Q: What does PBEsol give for AlGaLi<sub>2</sub>O<sub>4</sub> in C2/m, monoclinic (under biaxial strain of -3% in the (010) plane)?
A: The a-axis length is 9.394 Å, the lattice parameter b is 2.893 Å, the c-axis lattice parameter is 4.815 Å, the crystal density is 4.496 g/cm^3, the mean distance to the closest neighbouring atom is 1.939 Å and the shortest bond length from Li to its first coordination sphere is 2.017 Å.